formula & space group & case & theory & calculated VBM–CBM gap [eV] \\
\hline
Mg$_2$CaS$_3$ & Immm & (0 1 0) face, 13.5 Å slab & HISS & 4.70 \\